Computed values

transition-state theory on r2SCAN+rVV10 run on methylated a-SiO2 slab modeling SiOCH, bearing 2.8 Si-CH3 groups and 1.4 OH groups per nm², reaction [C5H9N2]* + RuO4 → [C5H9N2]O2RuO2* at a full inhibitor layer of 1,3-dimethylimidazol-2-ylidene (bound by IMe + H* → C5H9N2*; 0.7 per nm²), 1.45 nm² cell, gas at 10 Pa (remark: not checked against measurements; a product has no bond to the surface, and might desorb; an unconfirmed saddle; one patch of a glass that a learned potential made; the product can fall back, so it assumes a further step that takes 1 s; the slab may have a lower form; with estimated vibrations) finished: log10 of the net turnover frequency in s⁻¹ at 150 °C, neglecting competing reactions = -3.0, log10 of the net turnover frequency in s⁻¹ at 250 °C, neglecting competing reactions = -3.0, log10 of the net turnover frequency in s⁻¹ at 350 °C, neglecting competing reactions = -4.5
rev-vdW-DF2 run on CH3C(CH)(CH3)NH2 adsorbed on Ru(0001) (remark: this method missed its lab check) finished: ΔE_form with CH4, NH3 and H2 gases as the energy reference = 1.76 eV
PBE0-D3(BJ)//ωB97X-D3(BJ) run on gas-phase dissociation SiH3(iPr-amd) → SiH2(iPr-amd) + H, iPr-amd: N,N'-diisopropylacetamidinato (remark: not checked against measurements) finished: D_0 = 3.53 eV
PBE0-D3(BJ)//ωB97X-D3(BJ) run on gas-phase dissociative electron attachment e⁻ + CH2NMe2 → CH3N(CH)CH3 + H⁻, parent molecule: dimethylaminomethyl radical (remark: not checked against measurements) finished: thermochemical threshold Eth(0 K) = 2.55 eV
DD-RSH-CAM run on cubic CeO2, substitutional Si impurity at the Ce site finished: closest silicon–oxygen distance, charge state +4 = 1.63 Å, off-center distance of the Si dopant, charge state +4 = 0.55 Å, closest silicon–oxygen distance, charge state +3 = 1.65 Å, off-center distance of the Si dopant, charge state +3 = 0.90 Å, closest silicon–oxygen distance, charge state 0 = 1.63 Å, off-center distance of the Si dopant, charge state 0 = 1.01 Å
r2SCAN on HSE06 geometries run on InGaZnO4 (space group P2/m), interstitial N, Ga and Zn ordered in rows, charge +2, spin 1/2, about Cs symmetry, nucleus: In with 6 O at 2.10 to 2.39 Å, 3.07 Å from the atom with the most spin, mean of 2 alike (remark: the isotropic part lacks core polarization) finished: isotropic hyperfine coupling constant a_iso for ¹¹⁵In = 67.2 MHz, ¹¹⁵In dipolar hyperfine coupling T (A∥ = A_iso + 2T) = 3.40 MHz
r2SCAN + T-matrix and Boltzmann transport run on zinc-blende GaP (space group F-43m), Si on P's site, charge -1, no free-carrier scattering (remark: this method missed its lab check on dopants that give free carriers; the defect's scattering is probably a little low) finished: lattice thermal conductivity κL (300 K, 1e17 defects/cm³) = 104 W/(m·K), 300 K lattice thermal conductivity at a defect density of 1E18 cm-3 = 104 W/(m·K), lattice thermal conductivity κl (300 K, 1e19 defects/cm³) = 102 W/(m·K), κph (T = 300 K, N_def = 1 × 10²⁰ cm⁻³) = 90.1 W/(m·K), lattice thermal conductivity κL (300 K, 1e21 defects/cm³) = 54.7 W/(m·K)
HSE06 on r2SCAN geometries run on heavily Se-doped GaN (P6₃mc) at a doping level of 9.2×10²⁰ cm⁻³ (2.08% of N replaced), periodic array of neutral dopants, at the undoped r2SCAN lattice, no spin-orbit coupling (remark: not checked against measurements) finished: Fermi energy EF above the conduction-band minimum (CBM) = 1.165 eV
r2SCAN+rVV10 run on Si-doped tetragonal Hf0.5Zr0.5O2 (P42/nmc) with 6.25% of the cation sites substituted, clamped to the polar phase's (111) plane at -3% biaxial strain, in its own lowest orientation, one quasi-random Hf15Zr15Si2O64 cell (remark: this method missed its lab check; the tetragonal cell is distorted, and is tetragonal only on average) finished: εr^S (static, mean) = 23.7, static relative permittivity perpendicular to the film plane, strain held fixed, 4-fold axis inclined about 55° to the normal = 21.4, smallest principal component of the clamped static dielectric tensor = 18.3, intermediate principal static dielectric constant at constant strain = 21.9, largest eigenvalue of the static dielectric tensor at fixed strain = 31.1
r²SCAN run on diamond cubic Si, C–F defect pair (C_Si–F_i), in its lowest form at each charge finished: (-1/+1) level relative to the valence band maximum = 0.60 eV, pressure coefficient of the (+1/-1) transition level relative to the valence band maximum = -18 meV/GPa, pressure coefficient of the depth of the (+1/-1) charge transition level below the conduction band edge = 0 meV/GPa
rev-vdW-DF2 run on Ti(CH3NCH2)(N(CH3)2)Cl2 adsorbed on Si-terminated C54-TiSi2(111) finished: longest intra-adsorbate Ti-N bond length = 2.39 Å, C-N bond length of the adsorbed species = 1.48 Å, longest intra-adsorbate Ti-Cl bond length = 2.36 Å
HSE06 on r2SCAN geometries run on amorphous In-Zn oxide (In:Zn = 1:3), O atom (bonded to 4 Zn at 1.86 to 2.08 Å), defect-free, quenched sample 1 (remark: such values missed their lab check; a learned potential made the glass) finished: C_Q(¹⁷O) = 2.75 MHz
r2SCAN+rVV10 run on a free-standing (110) film of 8 cation layers cut from monoclinic (P21/c) ZrO2, with 4 H2O taken up on each face per 39 Å² cell (remark: not checked against measurements) finished: average nearest-neighbour bond length in cation plane 1 counted inwards from the surface (mean of upper and lower faces) = 2.141 Å, average nearest-neighbour bond length in cation plane 2 counted inwards from the surface (mean of upper and lower faces) = 2.143 Å, average nearest-neighbour bond length in cation plane 3 counted inwards from the surface (mean of upper and lower faces) = 2.144 Å, average nearest-neighbour bond length in cation plane 4 counted inwards from the surface (mean of upper and lower faces) = 2.145 Å
ωB97X-D3(BJ) run on gaseous TiCp(OH)3⁻, doublet, anion of: (cyclopentadienyl)trihydroxotitanium finished: zero-point energy EZP = 3.340 eV
PBEsol + non-self-consistent spin-orbit coupling on rescaled r2SCAN geometries run on Ir (space group Fm-3m), free-standing 0.67 nm thick (111) film, 3 atomic layers, with 7.8 N atoms/nm² adsorbed in an ordered layer on the top face finished: N(EF) per atom of the conductor = 1.05 states/(eV atom)
transition-state theory on ωB97M-V//r2SCAN+rVV10 run on amorphous Si2N2O substrate exposing 1.7 NH2, 3.4 OH and 3.4 NH sites per square nanometer, reaction O-H* + Ge2H6 → O-GeH3* + GeH4, 1.18 nm² cell, gas at 10 Pa (remark: r2SCAN+rVV10 missed its lab check on sticking probabilities; a lower path may exist; its edge-sharing tetrahedra may be unusually reactive; one patch of a glass that a learned potential made; the saddle may be that of another motion; the slab has a lower form; with estimated vibrations) finished: log10 of the net turnover frequency in s⁻¹ at 150 °C, neglecting competing reactions = -15.5, log10 of the net turnover frequency in s⁻¹ at 250 °C, neglecting competing reactions = -12.6, log10 of the net turnover frequency in s⁻¹ at 350 °C, neglecting competing reactions = -10.6, log10 of the net turnover frequency in s⁻¹ at 450 °C, neglecting competing reactions = -9.2